Computed values

Compound & Case & Method & Remark & Gallium 2p core-level binding energy minus its mean value in the film without defects [eV] \\
\hline
low-density a-InGaZnO$_4$ (ρ = 4.75 g/cm³) & Ga atom (neighbours O at 1.81, 1.85 and 1.87 Å; H at 1.60 Å; nearest metal Zn at 2.84 Å; 1.6 Å from the defect) at an O vacancy holding one H (charge -1; as H on metal; the missing O was bonded to 2 In and 1 Ga; nearest metals Ga at 1.8 Å, In at 2.2 Å, Zn at 2.7 Å, Ga at 3.0 Å and In at 3.2 Å) & HSE06 ΔSCF on r2SCAN geometries & not checked against measurements; a learned potential made the glass; it may ionize in a larger cell; metals trap two of the electrons, and in HSE06 such forms are almost never as stable as charge +1; without the cell's charged background, about 0.2 eV higher per unit of positive charge & -0.03 \\